Task: estimate the MACE-MPA-0 (machine-learned potential) result for AgCu₂AsO₄ (space group Pmn2₁, no. 31).
Answer: B0 72 GPa

Task: estimate the PBEsol result for Sr₂SeTe (space group R3̄m, no. 166).
Answer: B0 40 GPa

Q: What does PBEsol give for Ta₂NbCo₆Ga₃ (space group Immm, no. 71)?
A: The B0 is 222 GPa.

Task: estimate the SevenNet-0 (machine-learned potential) result for TaNbRu₄Ir₂ (space group I4/mmm, no. 139).
Answer: B0 287 GPa

Task: estimate the PET-MAD-S 1.6 (machine-learned potential) result for InCdF₃ (space group Pm3̄m, no. 221).
Answer: B0 71 GPa

Task: estimate the MACE-MPA-0+D3(BJ) (machine-learned potential) result for K₂NaTaO₈ (space group I4̄2m, no. 121) (remark: doubtful: it relaxed to a cell whose proportions differ from the given one's by over 8%).
Answer: B0 38 GPa

Task: estimate the PET-OMat-S (machine-learned potential) result for NbAlN₂ (space group I4₁/amd, no. 141).
Answer: B0 269 GPa

Q: What does PBEsol give for Mg2Hg2Se3Te (space group R3m)?
A: The B0 is 45 GPa.